DFT results

Task: estimate the r2SCAN result for the I2 stacking fault on (0001) in InN (P63mc) (under 2% compressive biaxial strain in the plane) (remark: not checked against measurements).
Answer: fault energy 65.0 mJ/m²

Task: estimate the PBEsol on r2SCAN geometries result for the three-layer twin on (111) in cubic GaN (F-43m, no. 216) (both faces together) (remark: not checked against measurements).
Answer: fault energy -47.7 mJ/m²

Q: What does PBEsol on r2SCAN geometries give for the coherent twin boundary on (111) in Cu (Fm-3m) (under 2% compressive biaxial strain in the plane) (remark: not checked against measurements)?
A: The fault energy is 18.9 mJ/m².

Q: What does LDA on r2SCAN geometries give for the (10-10) inversion domain boundary with the IDB* structure in hexagonal CdS (P6_3mc, no. 186) (remark: not checked against measurements)?
A: The fault energy is 123 mJ/m².

Q: What does r2SCAN give for the (11-20) PSF in hexagonal GaP (P6_3mc, no. 186) (with a shift of 1/2[1-101]) (remark: not checked against measurements)?
A: The fault energy is 546 mJ/m².

Task: estimate the r2SCAN result for an intrinsic (111) stacking fault in compositionally disordered zinc-blende Ga0.5Al0.5Sb (without segregation) (remark: this method missed its lab check).
Answer: fault energy 36.7 mJ/m²

Task: estimate the PBEsol on r2SCAN geometries result for the (001) antiphase boundary in cubic Ir3Ta (Pm-3m, no. 221) (with a shift of 1/2[110]) (remark: the same calculation in r2SCAN missed its lab check).
Answer: fault energy 649 mJ/m²

Task: estimate the r2SCAN result for the extrinsic stacking fault on (111) in BP (F-43m) (remark: not checked against measurements).
Answer: fault energy 44.9 mJ/m² and fault energy before relaxation 59.1 mJ/m²

Q: What does RPBE on r2SCAN geometries give for the I2 stacking fault on (0001) in Be (P63/mmc) (remark: not checked against measurements)?
A: The fault energy is 508 mJ/m².

Q: What does r2SCAN give for the (111) CTB centred on an anion layer in cubic NTi (Fm-3m, no. 225) (remark: not checked against measurements)?
A: The fault energy is 673 mJ/m².

Q: What does PBEsol on r2SCAN geometries give for the inversion domain boundary of the type IDB* on (10-10) in ZnS (P63mc) (after sliding sideways from the ideal structure) (remark: not checked against measurements)?
A: The fault energy is 156 mJ/m².

Q: What does PBEsol on r2SCAN geometries give for the (110)-plane stacking fault in tetragonal Si2W (I4/mmm, no. 139) (with a shift of 1/4[1-11], under 3% compressive strain along the plane's normal, counting the work against that constant stress) (remark: the same calculation in r2SCAN missed its lab check)?
A: The fault energy is 361 mJ/m².